Calculated properties

monoclinic HfO₂, Si_Hf-Cuᵢ complex, charge state -1 | r2SCAN meta-GGA | net Bader charge of one hafnium atom located 3.1 Å from the centre of the defect: 2.62 e | net Bader charge of one hafnium atom located 3.2 Å from the centre of the defect: 2.64 e | net Bader charge of one hafnium atom located 3.3 Å from the centre of the defect: 2.64 e | net Bader charge of one hafnium atom located 3.4 Å from the centre of the defect: 2.63 e | net Bader charge of one hafnium atom located 3.8 Å from the centre of the defect: 2.63 e | net Bader charge of one oxygen atom located 3.9 Å from the centre of the defect: -1.30 e
HfZrO4 in Pc, La on Zr's site next to interstitial H, polar orthorhombic phase, Hf and Zr in alternate (001) planes, charge -2, atom: Hf with 7 O at 2.01 to 2.26 Å and 1 H at 2.04 Å, 2.0 Å from the defect | r2SCAN meta-GGA | Hf Bader charge q (ground state): 2.59 e | Hf Bader charge variation ΔQ with respect to the perfect lattice: -0.07 e